First-principles data

compound; symmetry; system; theory; result
triclinic Sr3Ru8O16; P-1; -; r²SCAN; "shear modulus 45 GPa; modulus of elasticity 119 GPa"
orthorhombic ordered In0.25Al0.75P; Pmc2_1; (010) face; r²SCAN; E_surf 1.1 J m⁻²
alpha-PbO2-type GeO2; -; -; r²SCAN; "self-trapping energy of the hole polaron 0.61 eV; self-trapped hole level depth 1.77 eV"
tetragonal InSbO4; P4/m; -; r²SCAN; ΔH_f -1.6 eV/atom
monoclinic RbInW2O8; P2/c; (010) face; r²SCAN+rVV10; "IE (semilocal DFT) 6.81 eV; semilocal EA 3.19 eV"
BiIn31Sn8S32; R3; -; HSEsol; magnetic moment 0.0 μB per atom
AlTi3O8; P-4m2; -; r²SCAN+U; cell volume per atom 11 A^3/atom
monoclinic KBeSiH5; C2/m; -; r²SCAN; magnetic moment 0.0 μB per atom